DFT results

We ran r²SCAN on BaMg$_3$Si$_2$ (space group #12) and found that its formation energy is -0.30 eV/atom.
When GeIrTe$_4$ (space group #12) is calculated with r²SCAN+rVV10, the formation energy is -0.19 eV/atom.
When Tl$_2$LaP$_2$S$_7$ (space group #12) is calculated with r²SCAN+rVV10, the formation energy is -0.93 eV/atom.
We ran r²SCAN+U on FrFeCr$_2$O$_8$ (space group #147) and found that its formation energy is -1.80 eV/atom.
When CsSrMn2Cl8 (space group P-3) is calculated with r²SCAN+U+rVV10, the formation energy is -1.83 eV/atom.
We ran r²SCAN+rVV10 on C$_6$H$_{10}$INO$_2$ (space group #2) and found that its formation energy is -0.32 eV/atom.
We ran r²SCAN+rVV10 on Y$_2$TeSe (space group #194) and found that its formation energy is -1.85 eV/atom.
We ran r²SCAN on Cs$_5$AgF$_6$ (space group #12) and found that its formation energy is -2.53 eV/atom.
When CoPt$_6$Cu (space group #123) is calculated with r²SCAN, the formation energy is -0.14 eV/atom.
We ran r²SCAN on Mg16RhAl12 (space group R3m) and found that its formation energy is -0.07 eV/atom.
When YPt$_7$Sb$_2$P$_2$ (space group #139) is calculated with r²SCAN, the formation energy is -0.74 eV/atom.
We ran r²SCAN on ScAu$_2$Zn$_3$ (space group #191) and found that its formation energy is -0.44 eV/atom.
We ran r²SCAN+rVV10 on C$_{22}$H$_{22}$CoN$_4$O$_6$ (space group #2) and found that its formation energy is -0.25 eV/atom.
We ran r²SCAN+U on Fr$_2$CrH$_4$F$_{10}$ (space group #14) and found that its formation energy is -2.37 eV/atom.
When K2BeCl4 (space group P21/m) is calculated with r²SCAN+rVV10, the formation energy is -2.11 eV/atom. When K2BeCl4 (phase not stated) is measured, the formation enthalpy is -1406.7 kJ/mol (298 K).
We ran r²SCAN+U+rVV10 on NaAgMn$_2$Br$_6$ (space group #146) and found that its formation energy is -1.16 eV/atom.
When BaMnAl$_4$ (space group #51) is calculated with r²SCAN, the formation energy is -0.22 eV/atom.
When InTiTe$_2$ (space group #160) is calculated with r²SCAN+rVV10, the formation energy is -0.58 eV/atom.
We ran r²SCAN on Fr$_2$PbF$_6$ (space group #164) and found that its formation energy is -2.62 eV/atom.
When RuTh2Cl2 (space group R-3m, no. 166) is calculated with r²SCAN+rVV10, the formation energy is -1.54 eV/atom.
We ran r²SCAN on Hf$_2$CuAl$_3$ (space group #166) and found that its formation energy is -0.50 eV/atom.
When ScHS (space group #187) is calculated with r²SCAN, the formation energy is -1.57 eV/atom.
We ran r²SCAN+rVV10 on KLaSiS$_4$ (space group #4) and found that its formation energy is -1.71 eV/atom.
When LiCa4Ag3 (space group Pmm2) is calculated with r²SCAN, the formation energy is -0.23 eV/atom.